Simulation summary

Q: What does transition-state theory on optB88-vdW//r2SCAN+rVV10 give for the reaction [C4H9O3P]H* + Hf(MeCp)2Me(OMe) → [C4H9O3P]Hf(MeCp)2(OMe)* + CH4 (Hf(MeCp)2Me(OMe) = methoxo(methyl)bis(methylcyclopentadienyl)hafnium) at a full inhibitor layer of butylphosphonic acid (bound by BuPO3H2 + OH* → PC4H10O3* + H2O; 3.4 per nm²) on a-SiO2 with a surface OH coverage of 4.1 per nm² (at a gas pressure of 10 Pa, in a 1.45 nm² simulation cell) (remark: not checked against measurements; a spectator ligand has slipped on or left its metal; one patch of a glass that a learned potential made; the separated products may be too high; the slab has a lower form; with estimated vibrations)?
A: The EA (Arrhenius) for volatile product desorption at 250 °C is 0.97 eV and the log10[k_des(product) (s⁻¹)] at 250 °C is 5.3.